First-principles data

compound	symmetry	theory	remark	result
BiInO3	Pna21	hybrid DFT (HSE06)	-	HSE06 Fermi surface complexity factor for electrons 2.4; smallest principal electron effective mass (HSE06) 1.24 m_0; HSE06 electron effective mass along the heaviest direction 5.79 m_0; minimum vertical separation between the two lowest conduction bands near the CBM (HSE06) 0.00 eV; assured electron Fermi-surface complexity factor Nv*K* at the HSE06 level 2.3; assured m*_DOS,e (HSE06) 3.39 m_0
spinel ZnGa2O4	Fd-3m	hybrid DFT (HSE06)	-	HSE06 Fermi surface complexity factor for electrons 1; smallest principal electron effective mass (HSE06) 0.28 m_0; HSE06 electron effective mass along the heaviest direction 0.28 m_0; assured electron Fermi-surface complexity factor Nv*K* at the HSE06 level 1; assured m*_DOS,e (HSE06) 0.28 m_0; smallest HSE06 direct gap between the first and second conduction bands near the band edge (up to 5 eV) 3.58 eV
CaGaO(BO3)	Ccc2	hybrid DFT (HSE06)	-	HSE06 Fermi surface complexity factor for electrons 1; smallest principal electron effective mass (HSE06) 0.47 m_0; HSE06 electron effective mass along the heaviest direction 0.55 m_0; minimum vertical separation between the two lowest conduction bands near the CBM (HSE06) 1.99 eV; assured electron Fermi-surface complexity factor Nv*K* at the HSE06 level 1; assured m*_DOS,e (HSE06) 0.51 m_0
BaLa2O4	Pnma	hybrid DFT (HSE06)	-	HSE06 Fermi surface complexity factor for electrons 1; smallest principal electron effective mass (HSE06) 0.58 m_0; HSE06 electron effective mass along the heaviest direction 1.21 m_0; minimum vertical separation between the two lowest conduction bands near the CBM (HSE06) 0.35 eV; assured electron Fermi-surface complexity factor Nv*K* at the HSE06 level 1; assured m*_DOS,e (HSE06) 0.83 m_0
Dy2ScNbO7	Imma	hybrid DFT (HSE06)	without spin-orbit coupling	HSE06 Fermi surface complexity factor for electrons 0.9; smallest principal electron effective mass (HSE06) 0.94 m_0; HSE06 electron effective mass along the heaviest direction 1.11 m_0; minimum vertical separation between the two lowest conduction bands near the CBM (HSE06) 0.10 eV; assured electron Fermi-surface complexity factor Nv*K* at the HSE06 level 0.9; assured m*_DOS,e (HSE06) 0.96 m_0
GaAsO4	C222_1	hybrid DFT (HSE06)	-	HSE06 Fermi surface complexity factor for electrons 1; smallest principal electron effective mass (HSE06) 0.48 m_0; HSE06 electron effective mass along the heaviest direction 0.49 m_0; minimum vertical separation between the two lowest conduction bands near the CBM (HSE06) 2.7 eV; assured electron Fermi-surface complexity factor Nv*K* at the HSE06 level 1; assured m*_DOS,e (HSE06) 0.47 m_0
n = 2 Ruddlesden–Popper Sr3Ti2O7	-	hybrid DFT (HSE06)	-	HSE06 Fermi surface complexity factor for electrons 3.4; smallest principal electron effective mass (HSE06) 0.42 m_0; minimum vertical separation between the two lowest conduction bands near the CBM (HSE06) 0.07 eV; assured electron Fermi-surface complexity factor Nv*K* at the HSE06 level 3.4; assured m*_DOS,e (HSE06) 1.40 m_0; smallest HSE06 direct gap between the first and second conduction bands near the band edge (up to 5 eV) 0.07 eV
GaGeO3	R-3	hybrid DFT (HSE06)	-	HSE06 Fermi surface complexity factor for electrons 1; smallest principal electron effective mass (HSE06) 0.64 m_0; HSE06 electron effective mass along the heaviest direction 1.11 m_0; minimum vertical separation between the two lowest conduction bands near the CBM (HSE06) 2.48 eV; assured electron Fermi-surface complexity factor Nv*K* at the HSE06 level 1; assured m*_DOS,e (HSE06) 0.73 m_0
Ba4Pt3O9	P1	hybrid DFT (HSE06)	-	HSE06 Fermi surface complexity factor for electrons 1; smallest principal electron effective mass (HSE06) 2.61 m_0; HSE06 electron effective mass along the heaviest direction 10.34 m_0; minimum vertical separation between the two lowest conduction bands near the CBM (HSE06) 0.02 eV; assured electron Fermi-surface complexity factor Nv*K* at the HSE06 level 1; assured m*_DOS,e (HSE06) 3.70 m_0
ZnGa2GeN4	I-42m	hybrid DFT (HSE06)	-	HSE06 Fermi surface complexity factor for electrons 1; smallest principal electron effective mass (HSE06) 0.21 m_0; HSE06 electron effective mass along the heaviest direction 0.21 m_0; minimum vertical separation between the two lowest conduction bands near the CBM (HSE06) 1.38 eV; assured electron Fermi-surface complexity factor Nv*K* at the HSE06 level 1; assured m*_DOS,e (HSE06) 0.20 m_0
Mg2VN3	Cmc21	hybrid DFT (HSE06)	-	HSE06 Fermi surface complexity factor for electrons 1.2; smallest principal electron effective mass (HSE06) 0.63 m_0; HSE06 electron effective mass along the heaviest direction 3.26 m_0; minimum vertical separation between the two lowest conduction bands near the CBM (HSE06) 0.18 eV; assured electron Fermi-surface complexity factor Nv*K* at the HSE06 level 1.2; assured m*_DOS,e (HSE06) 1.46 m_0
BeAl2SiN4	I-42m	hybrid DFT (HSE06)	-	HSE06 Fermi surface complexity factor for electrons 1; smallest principal electron effective mass (HSE06) 0.32 m_0; HSE06 electron effective mass along the heaviest direction 0.53 m_0; minimum vertical separation between the two lowest conduction bands near the CBM (HSE06) 0.00 eV; assured electron Fermi-surface complexity factor Nv*K* at the HSE06 level 1; assured m*_DOS,e (HSE06) 0.38 m_0